First-principles data

Formula & Space group & Case & Theory & Remark & Result \\
\hline
clean (110)-oriented RuAl surface & - & surface Al atom (bonded to 6 Ru and Al, and to O of the adsorbate; 0.1 Å above the adsorbate-free surface's top heavy atom) beside reacted NO (split into N (on Al and Ru) and O (on Al and Ru)), coverage = 1.00/nm2 & r2SCAN on r2SCAN+rVV10 geometries & other products may be lower & atoms-in-molecules (AIM) charge on Al in the ground state 1.93 e; net Bader charge of the core-ionized aluminum atom, core-hole charge included 0.86 e \\
methylated amorphous SiO2 (a model of SiOCH), with 2.8 Si-CH3 and 1.4 OH per nm² & - & reaction O-H* + SiMe2(nBu)(NMe2) → O-SiMe2(nBu)* + HNMe2 (SiMe2(nBu)(NMe2) = butyl(dimethylamino)dimethylsilane), 1.45 nm² cell & r2SCAN+rVV10 & this method missed its lab check on barriers; one patch of a glass that a learned potential made; the slab may have a lower form & transition-state energy relative to the adsorbed state 0.58 eV; apparent activation energy relative to the separated reactants -0.46 eV \\
amorphous In-Zn oxide (In:Zn = 1:2) & - & Zn atom (neighbours O at 1.89, 1.95 and 1.99 Å; nearest metal Zn at 2.58 Å; 1.8 Å from the defect) with the most spin in its sphere at an O vacancy (charge +1; the missing O was bonded to 3 In and 2 Zn; nearest metals Zn at 1.8 Å, In at 2.2 Å, In at 2.4 Å, Zn at 2.5 Å and In at 2.7 Å) & LAK on r2SCAN geometries & not checked against measurements; a learned potential made the glass; it may ionize in a larger cell; the isotropic part lacks core polarization; this form is never the stable one in HSE06 & ⁶⁷Zn Fermi contact coupling constant 216 MHz; ⁶⁷Zn hyperfine coupling A$_{xx}$ (smallest-magnitude principal value) 206 MHz; ⁶⁷Zn HFC tensor principal value of intermediate magnitude 207 MHz; principal ⁶⁷Zn hyperfine coupling constant of largest magnitude 236 MHz \\
the aqueous cleavage of the Si-Si bond of Si(SiH3)2(OH)-SiH3 (a cluster model of silicon) by HF & - & 2 further explicit waters, etchant at 1 mol/L, associative path & DLPNO-CCSD(T)/CBS//B3LYP-D4 plus ωB97M-V/SMD solvation & this method missed its lab check & Gibbs free energy of activation ΔG‡ at 25 °C for the greatest climb from the reactants or any previously reached minimum 121.1 kJ/mol; per-bond log10 TST rate (rate in s⁻¹) for 1 M etchant at T = 25 °C -8.4 \\
am-InGaZnO$_{4}$ & - & Ga atom (with a share of the trapped electrons; neighbours O at 1.89, 1.89 and 1.91 Å; nearest metal Zn at 2.40 Å; 2.42 Å from the defect) at an O vacancy holding one H (charge -1; as H on metal; the missing O was bonded to 2 Ga and 2 Zn; nearest metals Zn at 2.0 Å, Ga at 2.0 Å, Zn at 2.0 Å, Ga at 2.4 Å and Zn at 3.3 Å) & HSE06 on r2SCAN geometries & such values missed their lab check; a learned potential made the glass; metals trap two of the electrons, and in HSE06 such forms are almost never as stable as charge +1 & ⁷¹Ga quadrupole coupling C_Q (eQV_zz/h) 15.1 MHz; asymmetry parameter of the nuclear quadrupole interaction 0.56 \\
gas-phase dissociative electron attachment e⁻ + MeN=CH2 → H2CN + CH3⁻ & - & parent molecule: N-methylmethanimine & ωB97M-V//ωB97X-D3(BJ) & not checked against measurements & thermodynamic threshold energy at 0 K 3.02 eV \\
adsorbate-free Ge$_{0.875}$Sn$_{0.125}$(001)-(2×1) with its in-plane lattice constrained to that of Ge (−1.9%) & - & reaction BH3(g) → BH2* + H* (dissociative adsorption) at the two atoms of one dimer (bare Ge and bare Ge), A = 2.56 nm² per surface cell & RPBE//r2SCAN+rVV10 & r2SCAN+rVV10 missed its lab check on barriers; one random arrangement of the alloy & forward reaction barrier from the adsorbed state 0.20 eV; TS energy vs. separated reactants -0.67 eV \\
Hf on In's site near the interface of amorphous Al2O3 on amorphous In3GaZn2O8 & - & 2.4 Å into the amorphous In3GaZn2O8 from interface 1 & HSE & one site in one model; shallow levels aren't counted & charge state stable throughout the band gap of amorphous In$_{3}$GaZn$_{2}$O$_{8}$ 1 e \\
amorphous ternary oxide containing indium and gallium in a mole ratio of 1 to 5 & - & Ga atom (bonded to 5 O; 2.85 Å from the defect) at an O vacancy holding two H (charge 0; as two H on metals; the missing O was bonded to 3 Ga; nearest metals Ga at 2.0 Å, Ga at 2.0 Å, Ga at 2.5 Å, Ga at 3.2 Å and Ga at 3.6 Å) & HSE06 on r2SCAN geometries & such values missed their lab check; a learned potential made the glass; the sign means little, as η is near 1 & ⁷¹Ga quadrupole coupling C_Q (eQV_zz/h) 18.2 MHz \\
a-Al$_{2}$O$_{3}$ with an OH site density of 7.2 sites/nm² & - & reaction [C2H5S2]* + MoO2Cl2 → Cl* + [C2H5S2]MoO2Cl at a full inhibitor layer of 1,2-ethanedithiol (bound by ethanedithiol + OH* → C2H5S2* + H2O; 2.7 per nm²), A = 1.11 nm² per cell & optB88-vdW//r2SCAN+rVV10 & not checked against measurements; in the adsorbed product the ligand only bridges to the surface; one patch of a glass that a learned potential made; the slab has a lower form & reaction energy from the separated reactants to the adsorbed products -1.40 eV \\
the fifth transition state in the aqueous cleavage of the Si-N bond of Si(NH2)3-N(CH3)SiH3 (a cluster model of SiCN) by HF with H3O⁺ & - & 3 further explicit waters, etchant at 1 mol/L, its parts already together, associative path; at this point: H transfer & B3LYP-D4/C-PCM & - & Si(central)–N(leaving) bond length 1.992 Å; imaginary frequency (absolute value) 992 cm⁻¹ \\
Si3Ge (P-4m2) with B on 1.56% of the Ge sites (1.9×10²⁰ cm⁻³) & - & ordered alloy, periodic array of neutral dopants, at the undoped r2SCAN lattice & r²SCAN & not checked against measurements & spin-orbit-induced change in the band-filling energy E$_{v}$ − E$_{F}$ of the undoped host at equivalent rigid-band hole doping 0.035 eV \\
Pt (platinum) & Fm$\bar{3}$m, No. 225 & interstitial helium at an intrinsic stacking fault on the (111) plane & RPBE on r2SCAN geometries & not checked against measurements; may be too low, as whole planes slid & minimum segregation energy over the fault sites (E$_{seg}$ < 0 when bound) -0.948 eV \\
bare (101) surface of anatase TiO$_{2}$ & - & ordered monolayer of the amine C12H27N (R-NH2 → RNH2*, R = dodecyl), packing density 2.58 molecules/nm², 1 per supercell & r2SCAN+rVV10 on rev-vdW-DF2 geometries & this kind of calculation missed its lab check; such changes were mostly too negative & work function change upon coating (vacuum level shift, no band bending) -1.86 eV \\
dissociative attachment process e + SiOF(OH) → F + SiO(OH)⁻ in the gas phase & - & - & CCSD(T)//ωB97X-D3(BJ) & not checked against measurements & thermodynamic threshold energy at 0 K 3.76 eV \\
the gas-phase dissociative electron attachment e⁻ + InHBr2 → InHBr⁻ + Br & - & - & ωB97M-V//ωB97X-D3(BJ) & not checked against measurements & thermodynamic threshold energy at 0 K 1.11 eV \\
supported cluster of 3 molybdenum atoms on bare β-Si$_{3}$N$_{4}$(0001) & - & putative global minimum, unreacted with the surface & rev-vdW-DF2 & the same calculation in r2SCAN+rVV10 missed its lab check; the surface is metastable, as it has a lower form & energy gain per atom on clustering of isolated adatoms (positive if clustering is favorable) 0.22 eV; energy per atom above the bulk-metal reference 0.85 eV; E$_{bind}$ per atom, free-atom reference (positive = stable) 5.91 eV \\
zinc blende AlN doped with 25% Sb on the cation sites & - & stress-free, Al$_{36}$Sb$_{12}$N$_{48}$ SQS supercell, one configuration & LDA & not checked against measurements & lattice parameter a 4.531 Å \\
gas-phase reaction Ge2H6 + H2O → GeH3(OH) + GeH4 & - & - & ωB97M-V//PBE0-D3(BJ) & not checked against measurements; the barrier from the reactants' complex may be much higher & single-step enthalpy of the transition state relative to separated reactants at 298 K 189.1 kJ/mol; single-step activation free energy from separated reactants at 298 K and 1 bar 226 kJ/mol; single-step activation free energy from separated reactants at 500 K and 1 bar 252 kJ/mol; single-step activation free energy from separated reactants at 700 K and 1 bar 278 kJ/mol \\
clean Mo(110) surface & - & C atom (bonded to 2 O and C, and to Mo of the surface) of intact adsorbed CF3COOH, coverage = 0.89/nm2 & PBEsol ΔSCF on r2SCAN+rVV10 geometries & not checked against measurements & ΔBE(C 1s) vs. C bonded to 2 O and C in CF$_{3}$COOH(g) after adding Φ of the adsorbate-free surface -4.75 eV \\
Hf$_{0.5}$Zr$_{0.5}$O$_{2}$ in the tetragonal P42/nmc structure with Co replacing 9.38% of the cations, charge-balanced by vacancies on 4.69% of the O sites & - & stress-free, Zr$_{15}$Hf$_{14}$Co$_{3}$O$_{61}$ SQS supercell, one configuration & r²SCAN & not checked against measurements & computed band gap E$_{g}$ (counting any defect levels) 1.99 eV \\
HCN* → CN* + H* on Hf/N-terminated HfN(100) & - & - & harmonic transition-state theory on rev-vdW-DF2 & this method missed its lab check on barriers; the program warned about an electronic state & log10(k$_{f}$/s⁻¹) at 200 °C 5.6; log10(k$_{f}$/s⁻¹) at 300 °C 7.0; log10(k$_{f}$/s⁻¹) at 400 °C 7.9; log10 of the backward rate constant in site⁻¹ s⁻¹ at 300 °C and unit coverages 1.8 \\
bare C54-TiSi2(001) & - & tetrakis(dimethylamido)hafnium adsorbed on a full inhibitor layer of aniline (bound by aniline → C6H6N* + H*; 4.5 per nm²), 1.57 nm² cell, gas at 10 Pa & transition-state theory on r2SCAN+rVV10 & not checked against measurements; the slab has a lower form; with estimated vibrations & log10 θ$_{eq}$ of the intact molecule at 250 °C, neglecting reactions -9.9 \\
Al in place of Hf at the 180° domain wall on (010) in polar orthorhombic (Pca21) Hf0.5Zr0.5O2 & - & with the tetragonal pattern kept and the polar layers in register, cations ordered in planes that alternate along c, charge -1, defect at (0, 0, 0) of the non-polar parent's cell, one defect per 53 Å² of wall & LDA on r2SCAN+rVV10 geometries & not checked against measurements; uncorrected for its images' field, which can attract the wall & magnitude of ΔE between the domains on either side of the wall 0.000 eV \\
clean W(110) surface & - & reaction Mo(CO)6 → Mo(CO)6* (between the inhibitors) at a full inhibitor layer of isopropanol (bound by iPrOH → C3H7O* + ½ H2; 4.0 per nm²), 1.48 nm² periodic slab, gas held at 10 Pa & transition-state theory on rev-vdW-DF2//r2SCAN+rVV10 & not checked against measurements; from a constrained structure, not a true saddle; the inhibitors move aside, over an unknown barrier; the top may be a constrained point on the way into the layer; with estimated vibrations & log10(r$_{net}$ / s⁻¹) per site at 150 °C, competing reactions neglected -15.5; log10(r$_{net}$ / s⁻¹) per site at 250 °C, competing reactions neglected -13.0; log10(r$_{net}$ / s⁻¹) per site at 350 °C, competing reactions neglected -11.2 \\
La$_{3}$Pd$_{5}$Si & Imma, No. 74 & r2SCAN-optimized geometry with lattice parameters a < c < b & r2SCAN + Boltzmann transport with a constant mean free path & not checked against measurements & [ρ(B) − ρ(0)]/ρ(0) (orbital, B ⊥ J, mean of three axes, Bλ = 100 T nm) 3.6 %; [ρ(B) − ρ(0)]/ρ(0) (orbital, B ⊥ J, mean of three axes, Bλ = 1000 T nm) 82 %; longitudinal orbital MR (three-axis average, field × mean free path = 100 T nm) 1.7 %; longitudinal orbital MR (three-axis average, field × mean free path = 1000 T nm) 32 % \\
bare NiAl(110) & - & surface Al atom (bonded to 6 Ni and 2 Al, and to F of the adsorbate; 0.1 Å above the adsorbate-free surface's top heavy atom) beside reacted hexafluorobutadiene (split into 2 × F (on Al) and C4F4 (on Al and Ni)), coverage 1.08 per nm² & r2SCAN ΔSCF on r2SCAN+rVV10 geometries & its lab check passed, but had no case like this; other products may be lower & Al 2p3/2 core-level shift with respect to the substrate line 0.42 eV; initial-state component of the Al 2p3/2 binding energy shift with respect to the substrate line 0.53 eV; relaxation contribution to the Al 2p3/2 chemical shift with respect to the substrate peak -0.11 eV \\
m-Hf$_{0.5}$Zr$_{0.5}$O$_{2}$(110) surface (P21/c phase) & - & with water at a chemical potential of -1.0 eV from a free molecule's energy at 0 K, lowest termination found & r2SCAN+rVV10 & this method missed its lab check & surface energy 0.98 J/m² \\
amorphous ternary oxide containing gallium and zinc in a mole ratio of 1 to 1 & - & Ga atom (neighbours O at 1.84, 1.86 and 1.87 Å; H at 1.57 Å; nearest metal Ga at 2.97 Å; 1.57 Å from the defect) at an O vacancy holding one H (charge -1; as H on metal; the missing O was bonded to 3 Ga; nearest metals Ga at 1.8 Å, Ga at 1.9 Å, Ga at 2.3 Å, Zn at 3.1 Å and Zn at 3.2 Å) & r2SCAN ΔSCF & not checked against measurements; a learned potential made the glass; metals trap two of the electrons, and in HSE06 such forms are almost never as stable as charge +1; without the cell's charged background, about 0.2 eV higher per unit of positive charge & Ga 2p BE shift vs. mean Ga BE of the defect-free film -0.06 eV \\
monoclinic (P21/c) HfO2 with Ce on 6.25% of the cation sites & - & clamped to the polar phase's (001) plane at -1% biaxial strain, in its own lowest orientation, one quasi-random Hf30Ce2O64 cell & r2SCAN+rVV10 & not checked against measurements & one third of the trace of the static dielectric tensor at fixed strain 17.8; out-of-plane static dielectric constant (constant strain, long axis parallel to the film normal, twofold axis perpendicular to it) 15.4; mean optical dielectric constant 4.74; lowest eigenvalue of the clamped static dielectric tensor 14.9; intermediate principal static dielectric constant (strain-clamped) 18.7; highest principal component of the static clamped-strain permittivity 19.7 \\
Cu self-diffusion along the Σ9 (111)/(-1-15)[1-10] asymmetric tilt grain boundary in fcc Cu & - & - & r²SCAN & this method missed its lab check & activation energy for Cu vacancy migration along [1$\bar{1}$0] 0.29 eV; activation energy for Cu vacancy migration along [11$\bar{2}$] 0.71 eV; copper self-interstitial migration barrier, [1$\bar{1}$0] direction 0.21 eV \\
glassy phosphosilicate network of composition Si$_{32}$P$_{4}$O$_{74}$ with 0.125 P atoms per Si & - & one H2 molecule, lowest-energy site in one cell, centered 3.06 Å from the nearest atom of the pristine glass, shortest contact H–O 2.70 Å & r2SCAN+rVV10 & not checked against measurements; the glass is a bond-switching model & incorporation energy E$_{inc}$ (free-gas reference, negative means bound) -0.13 eV; ZPE correction to the solution energy 0.06 eV \\